DFT results

Formula  Symmetry  Case  Functional  Remark  Result
CoSi₂  Fm-3m, no. 225  unsupported (111) film with a thickness of 1.23 nm, made, 12 atomic layers, Si termination top and bottom, bulk-truncated d_12(Si–Co) = 0.77 Å, ordered F adatoms (8.2 nm⁻²) on the top face only  r²SCAN  -  height of F above the film's highest atom 1.60 Å; shortest distance from adsorbed F to Si 1.60 Å
amorphous InGaZnO4  -  O atom (bonded to 1 In and 3 Zn; 3.85 Å from the defect) at an O vacancy holding one H (charge -1; as H on metal; the missing O was bonded to 3 In and 1 Ga; nearest metals Ga at 1.5 Å, Zn at 1.9 Å, Ga at 2.2 Å, Zn at 3.2 Å and Ga at 3.3 Å)  r²SCAN  such values missed their lab check; a learned potential made the glass; metals trap two of the electrons, and in HSE06 such forms are almost never as stable as charge +1  quadrupole coupling C_Q of ¹⁷O 1.39 MHz; field-gradient asymmetry η 0.65
Mo((CH₃)₃CN)/Mo₅Si₃(110) (Si-terminated)  -  -  rev-vdW-DF2  -  net Bader charge on the adsorbate -0.43 e; work function change on adsorption (one adsorbate per 1.01 nm²) -0.89 eV; highest harmonic wavenumber of the adsorbate 3020 cm-1
CH₃OH* on NiSi(010) (Ni/Si termination, cell with b < a < c)  -  -  rev-vdW-DF2  this method missed its lab check  adsorption energy (negative if bound) -0.86 eV; formation energy (against CH4(g), H2O(g) and H2(g)) 0.31 eV
substrate-free HfO₂ film with a thickness of 6 cation layers, cut parallel to the (001) plane of the polar Pca21 crystal  -  [001] polar axis, two-sided HF adsorption, 1 per side per 26 Å² cell, sides defined by the as-cut polarization  PBEsol on r²SCAN+rVV10 geometries  not checked against measurements  energy of the crystal that it was cut from relative to the bulk monoclinic (P21/c) phase 60.0 meV per cation
ZrCl4 adsorbed on α-cristobalite SiO2(101) with 4.9 single silanols per nm²  -  coverage 0.61 per nm², intact  r²SCAN+rVV10  -  deformation energy of the surface 0.53 eV; deformation energy of the adsorbate 1.00 eV; interaction energy of the deformed adsorbate and surface -2.60 eV; nonlocal dispersion term of the adsorption energy -0.38 eV; zero-point energy change on adsorption 0.03 eV; highest harmonic wavenumber of the adsorbate 398 cm-1
amorphous oxide with a metal composition of In:Ga:Zn = 4:1:1  -  O atom (bonded to 4 In; 3.09 Å from the defect) at interstitial H (charge -1; as a hydroxyl; nearest metals In at 2.6 Å, In at 2.6 Å, Zn at 2.7 Å, In at 2.8 Å and In at 2.8 Å)  r²SCAN  such values missed their lab check; a learned potential made the glass; metals trap two of the electrons, and in HSE06 such forms are almost never as stable as charge +1  quadrupole coupling C_Q of ¹⁷O 2.62 MHz; field-gradient asymmetry η 0.49
amorphous oxide of In and Ga in the atomic ratio 1:2  -  Ga atom (bonded to 4 O and 1 H; to 4 O without the defect; 2.15 Å from the defect) at interstitial H (charge -1; as H on metal; nearest metals In at 1.8 Å, Ga at 2.1 Å, Ga at 3.1 Å, Ga at 3.4 Å and Ga at 3.7 Å)  HSE06 on r²SCAN geometries  such values missed their lab check; a learned potential made the glass; usually not the lowest form at this charge  quadrupole coupling C_Q of ⁷¹Ga 18.4 MHz
thermal ALD of RuAl on Al-terminated RuAl(100) from Ru(EtCp)2, then Al(CH3CH(CH2)CH3)3  -  doses: 10 Pa for 2 s then 100 Pa for 10 s, with 5 s purges  a mean-field microkinetic model on rev-vdW-DF2 (worse than guessing on published processes)  this model missed its lab check; depends on steps whose barriers are unknown; the model has no sink for the precursor's carbon, so any that stays limits growth; the cycles deposit an excess of the co-reactant's metal; the co-reactant alone keeps depositing its own metal  net Al growth per cycle (400 °C) 6.8e+06 atoms/nm²; net Ru growth per cycle (400 °C) 0.0052 atoms/nm²
(001)-oriented TiO₂/ZrO₂ superlattice in the rutile structure  -  7 and 1 cation planes in turn, stress-free, space group Pmna, the ideal rutile cell's axes a ≤ b  LDA  the same calculation in r2SCAN+rVV10 missed its lab check; one mode may be slightly unstable; undoped rutile TiO2 comes out much too soft  soft-mode frequency along a 55 cm-1; soft-mode frequency along b 55 cm-1; soft-mode frequency along c 81 cm-1; soft-mode share of the ionic permittivity along a 0.22; soft-mode share of the ionic permittivity along b 0.22; soft-mode share of the ionic permittivity along c 0.47
reaction Ni(CH3NC(CH3)NCH2)* → Ni* + CH3NC(CH3)NCH2* on Ni-terminated δ-Ni2Si(100) (axes b < a < c)  -  -  RPBE//rev-vdW-DF2  -  activation barrier from the adsorbed reactant 0.23 eV
an isolated pair of neutral Cs and Hf atoms  -  lowest electronic state found, head-on collision, by centre-of-mass energy  scalar-relativistic MP2  not checked against measurements; lacks spin-orbit coupling, which matters here  distance of closest approach (at 1 eV) 2.515 Å; distance of closest approach (at 10 eV) 1.911 Å; distance of closest approach (at 30 eV) 1.611 Å; distance of closest approach (at 100 eV) 1.287 Å
TiO₂ (anatase, 8 f.u. cell, 7 Sn in place of Ti)  -  one SQS supercell relaxed to zero stress, P-42m symmetry, parent anatase axes, a ≤ b  LDA  the same calculation in PBEsol on the r2SCAN+rVV10 structure missed its lab check  optical permittivity along a 4.29; optical permittivity along b 4.29; optical permittivity along c 4.37
Pt₂Si  I4/mmm, no. 139  silicon monovacancy  RPBE + dilute-defect thermodynamics with r²SCAN vibrations  the same calculation in r2SCAN missed its lab check on diffusion in compounds  log10 of the equilibrium concentration per lattice site at 400 °C (stoichiometric crystal) -8.4; log10 of the equilibrium concentration per lattice site at 400 °C (0.2 at.% excess Pt) -2.5; log10 of the equilibrium concentration per lattice site at 400 °C (0.2 at.% excess Si) -19.1
O vacancy with added H near the amorphous SiO₂/amorphous InGaZnO₄ interface (model 2)  -  a-InGaZnO₄ side of interface 2, d = 1.3 Å  r²SCAN  one site in one model; a lower structure may be missing; the passivant doesn't stay bonded at the defect; its depth differs with its charge; not checked against measurements  binding energy (positive if bound) relative to a free H atom (Fermi level at the VBM of amorphous InGaZnO4) 5.20 eV; binding energy (positive if bound) relative to a free H atom (Fermi level at mid-gap of amorphous InGaZnO4) 4.44 eV; binding energy (positive if bound) relative to a free H atom (Fermi level at the CBM of amorphous InGaZnO4) 3.69 eV
amorphous oxide with a metal composition of In:Ga:Zn = 1:1:4  -  Zn atom (neighbours O at 1.90, 1.93, 1.96 and 2.07 Å; nearest metal Zn at 3.05 Å; 3.33 Å from the defect) at interstitial H (charge 0; as H on metal; nearest metals Zn at 1.8 Å, Zn at 1.8 Å, Ga at 3.1 Å, In at 3.1 Å and Zn at 3.2 Å)  LAK on r²SCAN geometries  a learned potential made the glass; the structure isn't a minimum in HSE06; this form is never the stable one in HSE06  net s spin on the atom (in its PAW sphere) -0.001 electrons; net p spin on the atom (in its PAW sphere) -0.001 electrons; net d spin on the atom (in its PAW sphere) 0.003 electrons
an O vacancy near the interface of amorphous Al2O3 on amorphous In3GaZn2O8  -  3.2 Å into the amorphous Al2O3 from interface 2, at a site bonded to 3 Al  HSE06  one site in one model  net spin moment (charge state +1) 1 μB; shortest distance across the vacancy, Al-Al (charge state +1) 3.08 Å; largest Hirshfeld spin of one atom, on Al (charge state +1) 0.41 μB
bare W(110)  -  reaction Mo(CO)6 → Mo(CO)5* + CO* at a full inhibitor layer of methanethiol (bound by MeSH → CH3S* + ½ H2; 8.1 per nm²), 1.48 nm² cell  optB88-vdW//r²SCAN+rVV10  not checked against measurements; other bonds change too; the inhibitors move aside, over an unknown barrier  reaction energy (from the separated reactants to the adsorbed products) 1.42 eV
bare Rh(111)  -  surface Rh atom (bonded to H and 9 Rh, and to Si of the adsorbate; 0.1 Å above the adsorbate-free surface's top heavy atom; one of 3 alike) beside reacted SiH4 (split into SiH (on Rh) and 3 × H (on Rh)), coverage 1.01 per nm²  r²SCAN on r²SCAN+rVV10 geometries  other products may be lower  Bader charge of Rh (ground state) -0.33 e; Bader charge of Rh (with the core hole, counting its charge) -0.37 e
gas-phase reaction ZnHCl → ZnCl + H  -  -  PBE0-D3(BJ)  -  bond dissociation enthalpy at 298 K 319.5 kJ/mol; reaction entropy at 298 K and 1 bar 115 J/(mol K)
gaseous Sn(OEt)⁺  -  singlet, cation of: ethoxotin  ωB97X-D3(BJ)  -  zero-point energy 1.912 eV
aqueous-phase scission of the gallium–phosphorus bond in Ga(OH)₂(H₂O)-PH₂ (a molecular model for GaP) by HF  -  1 further explicit water, etchant at 1 mol/L, a path on which the metal first binds the new group  LC-ωPBE-D3(BJ)/SMD//B3LYP-D4  this method missed its lab check; in ωB97M-V/SMD it lies below a neighboring minimum, so is no barrier from that side; includes the metal's uptake of water; the metal may hold too few waters  Gibbs energy of the third transition state relative to the separated reactants (Ga-P breaks, 25 °C) -10.8 kJ/mol
LuNi4B  P6/mmm  r2SCAN structure  r²SCAN  -  product ρλ of resistivity and mean free path (constant mean free path, along a) 22.2 ×10⁻¹⁶ Ω m²; product ρλ of resistivity and mean free path (constant mean free path, along c) 8.94 ×10⁻¹⁶ Ω m²; product ρλ of resistivity and mean free path (constant mean free path, from the conductivity's mean over directions) 14.9 ×10⁻¹⁶ Ω m²
gas-phase electron-impact dissociative ionization GeH₂Cl + e⁻ → GeH₂⁺ (weakly bound complex) + Cl + 2e⁻  -  -  r²SCAN-D4//ωB97X-D3(BJ)  not checked against measurements  thermochemical threshold energy at 0 K 12.17 eV